First-principles data

Task: estimate the HSE06 result for an O atom (bonded to 1 Ga at 1.85 Å and 2 Al at 1.85 to 1.89 Å; 2.9 Å from the defect's centre; 0.9 Å into the amorphous Al2O3 from the interface at the Ga face (0001) of Al0.25Ga0.75N) at an N vacancy with added F (charge +2; 1.4 Å into the Al0.25Ga0.75N from the interface at the Ga face (0001) of Al0.25Ga0.75N) in a stack of Al2O3 on Al0.25Ga0.75N(0001) (remark: one small model of the interface; the glass has partly ordered).
Answer: O IAO charge (ground state) -0.83 e

Task: estimate the HSE06 result for an O atom (bonded to 1 Si at 1.60 Å and 1 Ga at 1.82 Å with an angle of 126°; 2.5 Å from the defect's centre; 0.9 Å into the amorphous SiO2 from the interface at the Ga face (0001) of GaN) at a Ga dangling bond (backed by three N) with added OH (charge 0; 0.4 Å into the amorphous SiO2 from the interface at the Ga face (0001) of GaN) in a stack of SiO2/GaN structure with polar interfaces (remark: one small model of the interface).
Answer: O IAO charge (ground state) -0.88 e

Task: estimate the HSE06 result for an O atom (bonded to 2 Si at 1.60 to 1.61 Å with an angle of 153°; 3.2 Å from the defect's centre; 2.8 Å into the amorphous Si4O5N2 from the interface) at a Si dangling bond (backed by three Si, a model of the Pb1 centre) with added F (charge 0; 0.4 Å into the Si from the interface) in a stack of Si4O5N2/Si(001) (remark: one small model of the interface).
Answer: O IAO charge (ground state) -0.91 e

Task: estimate the HSE06 result for an O atom (bonded to 1 Ga at 1.85 Å, 1 Zn at 2.02 Å and 2 In at 2.25 to 2.27 Å; 2.3 Å from the defect's centre; 3.2 Å into the amorphous InGaZn4O7 from the interface) at a Zn vacancy with added H (charge -1; 1.4 Å into the amorphous InGaZn4O7 from the interface) in a stack of amorphous HfO2 on amorphous InGaZn4O7 (remark: one small model of the interface; includes a wider rearrangement of the stack; the passivant doesn't stay bonded at the defect).
Answer: O IAO charge (ground state) -0.93 e

Q: What does HSE06 give for an O atom (bonded to 3 Hf at 1.95 to 2.78 Å; 2.6 Å from the defect's centre; 7.2 Å into the amorphous HfO2 from the interface) at an O vacancy (charge +2; 5.3 Å into the amorphous HfO2 from the interface) in a stack of HfO2/Si(001) (remark: one small model of the interface; includes a wider rearrangement of the stack; atoms move off their sites; the defect has rebonded away from its first site)?
A: The O IAO charge (ground state) is -0.72 e.

Q: What does HSE06 give for an O atom (bonded to 2 Si at 1.62 to 1.64 Å with an angle of 138°; 2.5 Å from the defect's centre; 0.8 Å into the Si0.5Ge0.5 from the interface) at interstitial H (charge -1; 1.0 Å into the amorphous SiO2 from the interface) in a stack of SiO2 on Si0.5Ge0.5(001) pseudomorphic to Si (remark: one small model of the interface; the alloy is an ordered stand-in; includes a wider rearrangement of the stack; atoms move off their sites)?
A: The O IAO charge (ground state) is -0.89 e.

Q: What does HSE06 give for an O atom (bonded to 1 Al at 1.81 Å, 1 Ga at 1.97 Å and 1 In at 2.15 Å; 5.0 Å from the defect's centre; 0.2 Å into the amorphous Al2O3 from the interface) at an O vacancy (charge +2; at the interface) in a stack of cation-terminated In0.5Ga0.5As(001) capped with Al2O3 (remark: one small model of the interface; the alloy is an ordered stand-in)?
A: The O IAO charge (ground state) is -0.82 e.

Task: estimate the HSE06 result for an O atom (bonded to 1 N at 1.37 Å and 2 Ga at 2.00 to 2.03 Å; bonded to the added N; 2.6 Å into the amorphous InGaZnO4 from the interface) at an O vacancy with 2 N in place of 2 O beside it (charge +5; spin moment 1 μB; 1.4 Å into the amorphous InGaZnO4 from the interface) in a stack of non-crystalline SiO2 layer over a non-crystalline InGaZnO4 underlayer (remark: one small model of the interface; includes a wider rearrangement of the stack; an unsure alignment; atoms move off their sites; the defect has rebonded away from its first site).
Answer: O IAO charge (ground state) -0.44 e

Q: What does HSE06 give for an O atom (bonded to 2 Si at 1.60 to 1.68 Å with an angle of 137°; 1.6 Å from the defect's centre; 0.2 Å into the Si from the interface) at a Si dangling bond (backed by two Si and one O) (charge +1; 1.1 Å into the Si from the interface) in a stack of HfSiO4/Si(001) (remark: one small model of the interface)?
A: The O IAO charge (ground state) is -0.88 e.

Task: estimate the HSE06 on HSE06+D3(BJ) geometries result for an O atom (bonded to 1 H at 1.38 Å and 1 Si at 1.55 Å with an angle of 134°; 0.0 Å from the defect's centre; 1.5 Å into the amorphous SiO2 from the interface) at an O dangling bond (backed by one Si) (charge -1; 1.5 Å into the amorphous SiO2 from the interface) in a stack of amorphous SiO2 on monolayer MoS2 (remark: one small model of the interface).
Answer: O IAO charge (ground state) -0.98 e

Q: What does HSE06 give for an O atom (bonded to 1 Ga at 1.84 Å, 1 Zn at 2.04 Å and 1 In at 2.16 Å; 2.7 Å from the defect's centre; 1.7 Å into the amorphous InGaZnO4 from the interface) at an O vacancy (charge 0; 3.9 Å into the amorphous InGaZnO4 from the interface) in a stack of non-crystalline Al2O3 layer over a non-crystalline InGaZnO4 underlayer (remark: one small model of the interface; includes a wider rearrangement of the stack)?
A: The O IAO charge (ground state) is -0.90 e.

Task: estimate the HSE06 result for an O atom (bonded to 3 Hf at 2.06 to 2.12 Å; 1.5 Å from the defect's centre; 5.9 Å into the amorphous HfO2 from the other interface) at interstitial H (charge +1; 4.7 Å into the amorphous HfO2 from the interface) in a stack of amorphous HfO2 on amorphous Al2O3 (remark: one small model of the interface).
Answer: O IAO charge (ground state) -0.78 e

Q: What does HSE06 give for an O atom (bonded to 3 Al at 1.82 to 1.93 Å; 2.8 Å from the defect's centre; 4.6 Å into the amorphous Al2O3 from the interface) at an O vacancy (charge 0; 1.9 Å into the amorphous Al2O3 from the interface) in a stack of non-crystalline Al2O3 on (001)-oriented In2O3 in the bixbyite structure (remark: one small model of the interface)?
A: The O IAO charge (ground state) is -0.88 e.

Task: estimate the HSE06 on HSE06+D3(BJ) geometries result for an O atom (bonded to 2 Hf at 1.95 to 1.99 Å with an angle of 108°; 4.0 Å from the defect's centre; 0.8 Å into the amorphous HfO2 from the interface) at a Se vacancy with added 2 H (charge -1; spin moment 1 μB; 2.0 Å into the monolayer WSe2 from the interface) in a stack of monolayer WSe2 capped with amorphous HfO2 (remark: one small model of the interface).
Answer: O IAO charge (ground state) -0.76 e

Task: estimate the HSE06 result for an O atom (bonded to 1 H at 0.97 Å, 1 Ga at 1.95 Å and 2 Zn at 2.02 to 2.10 Å; bonded to the added H; 2.4 Å into the amorphous InGa3Zn2O8 from the interface) at W on Ga's site with added H (charge +4; 2.5 Å into the amorphous InGa3Zn2O8 from the interface) in a stack of non-crystalline Al2O3 layer over a non-crystalline InGa3Zn2O8 underlayer (remark: one small model of the interface; includes a wider rearrangement of the stack; an unsure alignment; a lower structure may be missing).
Answer: O IAO charge (ground state) -0.89 e

Task: estimate the HSE06 on HSE06+D3(BJ) geometries result for an O atom (bonded to 1 H at 0.96 Å and 2 Hf at 2.10 to 2.16 Å; bonded to the added H; 1.1 Å into the amorphous HfO2 from the interface) at Cl on S's site with added H (charge 0; spin moment 2 μB; 0.5 Å into the monolayer MoS2 from the interface) in a stack of monolayer MoS2 capped with amorphous HfO2 (remark: one small model of the interface).
Answer: O IAO charge (ground state) -0.75 e